GGA-PBEsol run on Zr₃Hf₅Ti (P6̄2m) finished: density of states within about 0.4 eV of the Fermi energy = 1.004 states/eV per atom, alloy formation enthalpy from the P6/mmm parent compounds TiZr₈ and TiHf₈ = -14.61 meV/atom
HSEsol run on MnCuIn₂S₄ (I4̄2m), rhenium dopant on a manganese site, 1 of 4 replaced finished: total spin magnetic moment of the cell = 14.98 Bohr magnetons, largest single-site spin moment (m_max) = 4.363 Bohr magnetons
EAM (force field) run on Fe3Ni2 (Pmna) finished: lowest ω_opt(Γ) (< 0 if imaginary) = -42.78 cm⁻¹
MACE-MPA-0 (machine-learned potential) run on AlIr₂TiY (I4̄m2) finished: bulk modulus K = 137 GPa
LDA run on PtTeSe₄ (C2/m), 2D slab, 1L nanosheet finished: IP = 5.47 eV
GGA-PBEsol run on Mg₂BaGe₂(100) (I4/mmm), 4.6-Å-thick slab finished: surface energy σ = 0.82 J m⁻²
GGA-PBEsol run on Au₂NiSc₃(101̄0) (P3̄m1), 12.1-Å-thick slab finished: E_vac − E_F = 3.41 eV
r²SCAN run on Ru2Rh3Pt2 (C2/m) finished: volume per atom = 14.1 Å3/atom
r²SCAN+rVV10 run on beta-lead dioxide(110), 14.1-Å-thick slab finished: IP = 7.79 eV
HISS run on HgGeSe(100) (Pmn2₁), 11.6-Å-thick slab finished: calculated direct gap E_g,dir = 0.782 eV
HSE run on RhKRb₂F₆ (Fm3̄m), silver dopant on a potassium site, 1 of 4 replaced finished: calculated maximum gap around the Fermi energy = 3.637 eV, calculated HOMO-LUMO energy gap ΔE_HL = 3.637 eV
HSE run on Cu₃Pd₃Pt (R3̄) finished: calculated E_gap = 0.00 eV
HSE run on Sr4Ag4Te3SBr4 (I4mm) finished: formation enthalpy = -1.35 eV/atom
GGA-PBEsol run on PdCsTe (C2/m), neutral palladium vacancy, 36 atoms/cell finished: density of states within about 0.4 eV of the Fermi energy = 0.488 states/eV per atom
BEEF-vdW run on Pb₆S₂Te₃Se (C2) (remark: doubtful: it includes the strain energy of another functional's geometry) finished: formation enthalpy = -0.48 eV/atom
MACE-MPA-0 (machine-learned potential) run on RbKNaReO4 (I-4) finished: elastic tensor component C44 = 14.01 GPa, Γ-point frequency of the computational cell's topmost phonon branch = 807.8 cm⁻¹, ν_H = 0.289, polycrystalline longitudinal elastic wave velocity v_l = 3.602 km/s, isotropic aggregate V_S = 1.962 km/s, θ_D from elastic constants = 245.3 K
N12 run on MgCdI4 (R-3m), Al substituting for Cd, 1 in 4 (remark: doubtful: the moment doesn't fit the electron count, so bands are partly filled on this k-mesh) finished: calculated maximum gap around the Fermi energy = 1.650 eV, calculated HOMO-LUMO energy gap ΔE_HL = 0.000 eV
HLE17 run on Ag₂BeSiTeSe₃ (P1) finished: electron effective mass m* = 0.21 m_0
HSE run on TlSe-type InKS₂ finished: calculated E_gap = 3.26 eV
r²SCAN+SOC run on ZnRh₉W₂ (P4/mmm), palladium dopant on a rhodium site (site 4 of 4), with 11.1% palladium finished: density of states within about 0.4 eV of the Fermi energy = 0.729 states/eV per atom
r²SCAN run on AlGeTe₃ (P3̄1m), 2D slab, 1L nanosheet finished: electron effective mass m* = 0.25 m_0
r²SCAN run on AlGa₃In₂As₆ (Pmm2), tin dopant on an arsenic site (site 4 of 4), 1 of 12 replaced finished: energy of substitution = 1.61 eV
HSE run on La2In (Pnma), (010) surface, 11.1 Å film finished: density of states within about 0.2 eV of the Fermi energy = 1.117 states/eV per atom
PBEsol+DMFT run on 6H-perovskite Ru₂CaBa₃O₉ (remark: not the ground state) finished: largest local d moment surviving at long times in the paramagnet = 1.582 Bohr magnetons, highest instantaneous on-site magnetic moment of the d electrons = 2.136 Bohr magnetons
GGA-PBEsol run on gallium tantalate (GaTaO₄) (Pbcn), (010) surface, 5.8-Å-thick slab finished: IP = 7.53 eV
Stillinger-Weber (force field) run on Zn₂Hg₂S₂TeSe (Cm) finished: shear modulus (VRH average) = 24.69 GPa, VRH Young's modulus = 66.23 GPa, Γ-point frequency of the computational cell's topmost phonon branch = 418.7 cm⁻¹, alloy formation enthalpy from the Cm parent compounds HgZnSSe and HgZnSTe = 8.002 meV/atom, ν_H = 0.341, polycrystalline longitudinal elastic wave velocity v_l = 3.924 km/s
r²SCAN run on Al₉PtMoW (P312), neutral tungsten-on-aluminum antisite (site 2 of 4), 36 atoms per supercell, pure elements as reference finished: energy of formation = 1.05 eV
r²SCAN run on SrSb₂(110) (P2₁/m), 6.4-Å-thick slab finished: EA = 4.00 eV
M08-HX run on AlB₂N₃ (Pm) finished: calculated maximum gap around the Fermi energy = 7.240 eV, calculated HOMO-LUMO energy gap ΔE_HL = 7.240 eV
HSE run on Zn₄Rh₂GeSi (P6̄m2) finished: calculated E_gap = 0.00 eV
MACE-MPA-0 (machine-learned potential) run on Mg2Ge2Se2STe3 (Cm) finished: formation enthalpy = -0.42 eV/atom
r²SCAN run on HgAs₂(112̄0) (P3̄m1), 11.1-Å-thick slab finished: E_vac − E_F = 4.30 eV